| compound | symmetry | functional | result |
|---|---|---|---|
| L12 Mn3Sb | - | r2SCAN | ε′(633 nm) 3.8; imaginary relative permittivity (2nk) at 633 nm 16 |
| V3Mo2Rh intermetallic | P4/mmm, No. 123 | r2SCAN | electron occupation of the 3d subshell per vanadium atom 3.8; occupied V 3d band centre relative to EF -2.07 eV; electron occupation of the 4d subshell per molybdenum atom 5.4; occupied Mo 4d band centre relative to EF -2.41 eV; electron occupation of the 4d subshell per rhodium atom 8.3; occupied Rh 4d band centre relative to EF -3.53 eV |
| ordered GeTe0.25Se0.75 | R3m, No. 160 | r2SCAN+rVV10 shifted to the HSE06 gap | long-wavelength limit of the optical refractive index n∞ 5.25; high-frequency dielectric constant ε∞ 27.6; real part of the complex refractive index at 589 nm 5.44; optical anisotropy Δn in the long-wavelength limit 0.227; double refraction for 589 nm light 0.403; direct-transition absorption onset at α = 1 × 10⁴ cm⁻¹ 0.48 eV |
| calcium copper germanide Ca2CuGe | P21/m, No. 11 | r2SCAN | calculated Eg 0.0 eV |
| C12H18N4NiO3 | P-1, No. 2 | r2SCAN+rVV10 | effective mass of holes at an angle of 13° to [011] 48 m0 |
| CaCuP4O12 | C2/c | r2SCAN+U | V/N 13 Å³ per atom |
| KNaAuP | P21/m | r2SCAN+rVV10 | V/N 24 Å³ per atom |
| VBr3 | P-1 | HSE06 | calculated direct gap Eg^dir 2.26 eV |